Computed values

When N replacing S in GeS (germanium(II) sulfide) (space group P2₁3, No. 198) is calculated with r2SCAN+rVV10, against HSE06's band edges, the nitrogen acceptor binding energy relative to the top of the valence band is 0.37 eV and the deepest defect transition level, from the nearer of the VBM and CBM is 0.37 eV.